r2SCAN ΔSCF gives a Zn atom (neighbours O at 2.02, 2.06, 2.07 and 2.12 Å; H at 1.72 Å; nearest metal Zn at 2.82 Å; 1.72 Å from the defect) at an O vacancy holding one H (charge +1; as H on metal; the missing O was bonded to 2 Ga and 1 Zn; nearest metals Ga at 1.8 Å, Ga at 2.0 Å, Zn at 2.7 Å, Zn at 2.9 Å and Zn at 3.2 Å) in amorphous InGaZnO4 (cooled at 3 K/ps) (remark: not checked against measurements; a learned potential made the glass; without the cell's charged background, about 0.2 eV higher per unit of positive charge) a core-level Zn 2p binding-energy shift (relative to its element's mean in the defect-free film) of -0.08 eV.